Simulation summary

harmonic transition-state theory on r2SCAN+rVV10//rev-vdW-DF2 predicts that breakdown of CH3CH2C(O)CCHCCHCH already adsorbed on molybdenum (110) into CH3CH2C(O)CCHC* and C2H2* (remark: the same calculation in rev-vdW-DF2 missed its lab check on barriers; the barrier may be too low, as DFT didn't follow the whole path) has a log10 of the forward rate constant in s⁻¹ at 200 °C of 7.0, a log10 of the forward rate constant in s⁻¹ at 300 °C of 8.1, a log10 of the forward rate constant in s⁻¹ at 400 °C of 8.9 and a base-10 logarithm of the per-site reverse rate constant in s⁻¹ at 300 °C and unit coverages of 1.8. ωB97M-V//ωB97X-D3(BJ) gives the gas-phase dissociative electron attachment e⁻ + GeMe3(O2CH) → GeMe2(O2CH)⁻ (rearranged) + CH3 (remark: not checked against measurements) an Eth (thermochemical, 0 K) of 1.37 eV. TASK on r2SCAN+rVV10 geometries predicts that an MFM capacitor at 0 V (ferroelectric: tetragonal P4mm KNbO3 (001), both electrodes: Pd (001)) (16 cation planes thick, ending in NbO2 below and KO above, fcc Pd strained to fit the film, abrupt single-domain model, polarized toward the top interface) (remark: the same calculation in HSE06 missed its lab check; carriers spilled into the film in r2SCAN+rVV10, so barriers and fields reflect a pinned band edge, not the interface) has an n-type Schottky barrier with polarisation pointing away from the interface of 0.12 eV, a conduction-band offset from the electrode Fermi level (P toward the interface) of 0.70 eV, a hole barrier height for polarization directed away from the interface of 2.32 eV and a hole Schottky barrier height with polarization pointing toward the interface of 1.75 eV. B2GP-PLYP-D3(BJ)//ωB97X-D3(BJ) gives the gas-phase dissociative ionization e⁻ + GeMe3(iPr) → GeMe2(iPr) + CH3⁺ + 2 e⁻ (remark: not checked against measurements) an Eth (thermochemical, 0 K) of 13.17 eV. LAK predicts that MgPd2 [Pnma] (r2SCAN structure, axes b < a < c) has a ρ₀λ product along a (constant mean free path approximation) of 14.2 ×10⁻¹⁶ Ω m², a (ρ₀λ)_b, constant mean free path of 28.8 ×10⁻¹⁶ Ω m², a ρλ along the c axis at constant λ of 15.6 ×10⁻¹⁶ Ω m² and a ρ×λ figure of merit (constant mean free path, from the isotropic average of the conductivity tensor) of 17.7 ×10⁻¹⁶ Ω m². harmonic transition-state theory on rev-vdW-DF2 predicts that decomposition of adsorbed CCNC to adsorbed C2 and adsorbed CN on Al/Co-terminated CoAl(110) (remark: this method missed its lab check on barriers; the program warned about an electronic state) has a base-10 logarithm of the per-site reverse rate constant in s⁻¹ at 300 °C and unit coverages of 1.1. r2SCAN on HSE06 geometries predicts that interstitial Fe in alpha-quartz SiO2 [P3221] (charge +1, spin 3/2, about C2 symmetry) has an integrated spin density summed over all Fe sites of 2.90 electrons, an integrated spin density summed over all O sites of 0.11 electrons and an integrated spin density summed over all Si sites of -0.01 electrons. PBEsol predicts that LaLuO3 crystallized in a perovskite lattice ((001) film at +1% biaxial strain, space group P21/m, pseudocubic axes a ≤ b, single domain at 0 K and fixed strain) (remark: not checked against measurements) has a lowest principal value of the static dielectric constant κ of 26.5, a second-largest principal static dielectric constant of 32.1 and a static relative permittivity εr (maximum principal value) of 38.2.